Calculated properties

Calculations on the etch step (*Si)(*SiH)2Si• + CH3F(g) → (*Si)(*SiH)2SiF + CH3(g) (the dangling bond taking F from CH3F) on (110)-oriented silicon in which every top surface atom carries one H atom (supercell cross-section 1.25 nm²) with HSE06-D3(BJ)//r2SCAN+rVV10 (remark: its k-points omit Γ, so the gap may be too wide) yield a calculated HOMO–LUMO gap of the thin slab before the step, including surface states of 1.57 eV, an E_HOMO − E_vac of the slab before reaction of -5.28 eV, a slab conduction band minimum (CBM) including surface states, relative to vacuum, before reaction of -3.71 eV, a calculated E_gap (thin slab, incl. surface states, TS) of 1.12 eV, a calculated thin-slab band gap including surface states after the reaction step and removal of any gaseous product of 2.51 eV and a slab HOMO energy vs. vacuum after reaction, with any gas-phase product removed of -5.69 eV.